Computed values

- Cu8Si(100) slab in I4/mmm, tetragonal, 3.8 Å film: HSE12 calculated band gap 0.00 eV
- Sn8Ge2S9Se in P1, neutral S-on-Sn antisite (site 5 of 8), 40-atom cell: GGA-PBEsol average outward movement of the atoms coordinating the defect site 0.018 Å, maximum host-atom displacement 0.329 Å
- Mg3PtPd2Zn3 in P-62m, neutral Mg vacancy, 27-atom cell, from the pure elements: HSE (remark: doubtful: it includes the strain energy of another functional's geometry) ΔEf 1.30 eV
- Mo2CrPdN in P4/mmm, tetragonal: r²SCAN (remark: doubtful) average volume per atom 13.2 Å³/atom
- InGa3 in I4/mmm, tetragonal: PET-OMat-S (machine-learned potential) bulk elastic modulus 44 GPa
- RuRhAl2 in Fm-3m, cubic, neutral vacancy on the Ru sublattice (V_{Ru}), 32-atom cell: HSE (remark: doubtful) mean density of states in a window of roughly ±0.4 eV centred on EF 0.262 states/eV per atom
- CaCl2, (101) film, about 14 Å thick, with Br for the outermost Cl: GGA-PBEsol calculated direct gap Eg,dir 4.468 eV
- YCu3Al2 in Cmmm, orthorhombic, Lu substitutional on Y (Lu_{Y}), 1 in 6: HSE mean density of states in a window of roughly ±0.4 eV centred on EF 0.325 states/eV per atom